Computed values

- WMoS2Te2 (space group P-6m2), Br_{S} center, (0001) biaxial strain ε_∥ = -1.6% (ordered-cell indexing), 1 of 8 sublattice sites: rVV10 calculated HOMO-LUMO gap 0.000 eV